ScInSiGeO7 (space group P1) by r2SCAN (remark: doubtful: it includes the strain energy of another functional's geometry) → ΔH_mix relative to ScInSi2O7 (C2) and ScInGe2O7 (C2) 6.313 meV atom⁻¹